Calculated properties

Compound  Symmetry  Method  Remark  Result
Al5CoMn  P4/mmm, #123  r2SCAN  -  plasma energy 5.13 eV; root mean square (RMS) electron velocity on the Fermi surface 7.30 ×10⁵ m/s; product of resistivity and mean free path 14.2 ×10⁻¹⁶ Ω m²; min. plasma freq. 4.96 eV; maximum plasma frequency 5.21 eV; best-axis ρλ 13.4 ×10⁻¹⁶ Ω m²
KCN7  P21/c, #14  r2SCAN  -  conduction-band density-of-states effective mass 7.3 m_0; N_C (300 K) 4.9e+20 per cm³; energy difference between the first and second conduction bands 0.00 eV; valence band DOS mass 29 m_0; effective density of states at the valence band edge at room temperature 4e+21 per cm³; energy offset between the first and second valence bands 0.00 eV
SnCs2Br4Cl2  C2/m, #12  r²SCAN+rVV10  -  mean Bader effective charge Q_B of Cs 0.87 e; mean Bader effective charge Q_B of Sn 1.92 e; mean Bader effective charge Q_B of Br -0.59 e; mean Bader effective charge Q_B of Cl -0.65 e
KNiAu3C6N6  P312, #149  r2SCAN  -  abs(C_Q) for N 3.04 MHz; highest-frequency N NQR line 2.32 MHz
ivsite (Na3HS2O8)  -  r2SCAN  -  energy above the convex hull 0.0 meV atom⁻¹; cohesion energy 4.24 eV/atom; crystal density 2.43 g/cc
PtH2Br4  P-1, #2  r²SCAN+rVV10  -  ΔH_f -0.21 eV/atom
BiNa3Cl6  R-3, #148  r²SCAN+rVV10 shifted to the HSE06 gap  -  direct-transition absorption onset at α = 1 × 10⁴ cm⁻¹ 5.17 eV; calculated onset–gap separation (E_onset − E_gap) 0.23 eV; direct-transition absorption onset at α = 10 × 10⁴ cm⁻¹ 5.17 eV; α_direct at λ = 589 nm 0.00 per μm; ideal solar cell efficiency for a 0.5 μm thick absorber with direct absorption only 0.0 %
BiAuCa2  P4/mmm, #123  HSE06  -  calculated band-gap energy (incl. SOC) 0.00 eV
Na3Mn2PuSe6  C2/m  r2SCAN  -  magnitude of the Mn spin magnetic moment with spin-orbit coupling 4.19 μ_B; magnitude of the Pu spin magnetic moment with spin-orbit coupling 4.17 μ_B; net spin moment with SOC 12.88 μB per formula unit
LuAsP4  P21/m  r2SCAN  -  effective mass of holes at 17° to the a-axis 0.67 m_0; hole effective mass along [010] 0.79 m_0; effective hole mass along a direction tilted 17° from the normal to the a–b plane 1.1 m_0
Al3GaAg4  C2/m, #12  r2SCAN  -  plasma energy 7.44 eV; root mean square (RMS) electron velocity on the Fermi surface 10.6 ×10⁵ m/s; product of resistivity and mean free path 9.78 ×10⁻¹⁶ Ω m²; min. plasma freq. 6.30 eV; maximum plasma frequency 8.15 eV; best-axis ρλ 8.20 ×10⁻¹⁶ Ω m²
KPI3  P-1, #2  r²SCAN+rVV10  -  calculated SOC-corrected minimum direct gap 2.24 eV
TiHfF6  R-3m, #166  r²SCAN+U  -  electron eff. mass (ab plane) 2.2 m_0; electron effective mass along c 2.4 m_0
BeRb2GeSe4  Fddd, #70  r²SCAN+rVV10  -  centre of gravity of the occupied Se 4p states with respect to the top of the valence band -1.85 eV
Ga4Co8Fe3Mn  R-3m, #166  r2SCAN  -  mean Bader effective charge Q_B of Mn 0.53 e; mean Bader effective charge Q_B of Fe 0.35 e; mean Bader effective charge Q_B of Co -0.31 e; mean Bader effective charge Q_B of Ga 0.22 e
Ni3P3O11  P21/c, #14  r²SCAN+U  -  conduction-band effective mass 9.80 m_0
La3Au3Zn  C2/m  r2SCAN  -  plasma energy 2.89 eV; root mean square (RMS) electron velocity on the Fermi surface 3.17 ×10⁵ m/s; product of resistivity and mean free path 20.2 ×10⁻¹⁶ Ω m²; min. plasma freq. 2.58 eV; maximum plasma frequency 3.35 eV; best-axis ρλ 15.0 ×10⁻¹⁶ Ω m²
Cr2Zn9Ga3  P-3m1  r2SCAN  -  magnetic moment per atom 0.00 Bohr magnetons per atom
InYb2  Pnma, #62  r2SCAN  -  hyperbolic window width 0.00 eV; mean imaginary dielectric constant ε₂ due to interband transitions at wavelengths of 800 to 2500 nm 32
Rb3Y3PtO8  R-3m  HSE06  -  calculated electronic band gap 3.35 eV
PtSmGe  Pnma, #62  r2SCAN  -  volume-normalised absorption cross-section of a small spherical particle in water over 400–700 nm 16 μm²/μm³; volume-normalised absorption cross-section of a small spherical particle in water over 700–1350 nm 7.1 μm²/μm³
Bi4PtPd15  P4/mmm, #123  r2SCAN  -  mean imaginary dielectric constant ε₂ due to interband transitions at wavelengths of 800 to 2500 nm 59
TlK2As  P21/m, #11  r²SCAN+rVV10 shifted to the HSE06 gap  -  RI at 589 nm (40° from the c axis) 2.49; index of refraction for b-polarized light (589 nm) 2.99; refractive index at 589 nm for light polarized at 20° to a 2.72
Ti3SiN  Cmcm  r2SCAN  -  DOS at E_F 0.46 per eV per atom
CsRbSiTeS2  C2/m  r²SCAN+rVV10  -  conduction-band effective mass 1.20 m_0
PtCu2Br6  R-3, #148  r²SCAN+rVV10  -  conduction-band effective mass 1.30 m_0
In2ZnTi  P4/mmm, #123  r2SCAN  metallic, and in good metals electrons carry most of the heat  electronic thermal conductivity LσT at room temperature (Wiedemann–Franz) 71 W/m·K; B/G ratio 1.73; v_l 4.66 km s⁻¹; shear sound velocity 2.66 km s⁻¹; mean sound velocity v_m 2.96 km s⁻¹; Debye temperature (Θ_D) 333 K; minimum phonon thermal conductivity 0.79 W/m·K
Nb14MoPt  P4/mmm  r2SCAN  -  CIELAB lightness L* 84; CIELAB a* (+ red, − green) 1; CIELAB b* (+ yellow, − blue) 4; chroma C* 5
VY3Na4O8  C2/m, #12  r²SCAN+U  -  calculated electronic band gap 1.67 eV
CoMn5  Cmmm, #65  r2SCAN  -  maximum integrated spin magnetization within an atomic sphere 3.62 μ_B
Pd4HfSc3  R-3m, #166  r2SCAN  -  C11 186 GPa; C12 105 GPa; C13 95.5 GPa; C33 166 GPa; C44 39.8 GPa; C14 2.2 GPa
MgCd3Te4  I-42m  r²SCAN+rVV10  -  conduction-band effective mass 0.14 m_0